Computed values

Compound	Symmetry	Functional	Result
CaCs2S2O8	R-3m	PBEsol	second-order elastic constant C33 25.54 GPa; second-order elastic constant C44 19.84 GPa; VRH Poisson's ratio 0.327; polycrystalline longitudinal sound velocity 3.211 km s⁻¹; transverse elastic wave velocity in the polycrystal 1.630 km s⁻¹; Debye temperature from elastic constants 216.4 K
AgAuMgLa	R3m	LDA	average volume per atom 22.2 Å3/atom